Computed values

compound & space group & case & functional & remark & minimum stable charge state [e] \\
\hline
GaAl3P4 & P-43m & Ir on Al's site, an ordered alloy & r2SCAN with HSE06 band edges & a charge may not be stable & -2 \\
Al$_{7}$ScN$_{8}$ & Cm & platinum incorporated on the scandium sublattice, chemically ordered alloy & DD-RSH-CAM & a further charge may be stable & -3 \\
cubic Y$_{2}$O$_{3}$ & Ia$\bar{3}$ & boron interstitial defect & HSE06 & a lower state may be missing; a charge may not be stable; the carriers may be the host's own; a further charge may be stable; this method missed its lab check & -3 \\
monoclinic HfO$_{2}$ & P2$_{1}$/c & rhenium incorporated on the hafnium sublattice & HSE06 & - & -5 \\
Mg3CdTe4 & P-43m & Sb on Te's site, an ordered alloy & HSE06 & not checked against measurements & -1 \\
galena (PbS) & Fm-3m & interstitial Cr & r2SCAN+rVV10 with HSE06 band edges & a lower state may be missing; a further charge may be stable; this method missed its lab check & 0.00 \\
As$_{2}$Se$_{3}$ & C2/m & gold interstitial defect & HSE06 & a lower state may be missing; this method missed its lab check & -1 \\
YAG (Al$_{5}$Y$_{3}$O$_{12}$) & - & palladium interstitial defect & DD-RSH-CAM & a lower state may be missing; a further charge may be stable; this method missed its lab check & 0.00 \\